Within r²SCAN+rVV10, cubic BiCoLa₃ (Pm3̄m) is found to have a field gradient's asymmetry (La) of 0.00.

orthorhombic IrNi₄Mn (Cmmm) was studied in r2SCAN meta-GGA, where its field gradient's asymmetry (Mn) equals 0.12, its field gradient Vzz (Ir) equals -7.39 ×10²¹ V/m² and its field gradient's asymmetry (Ir) equals 0.48.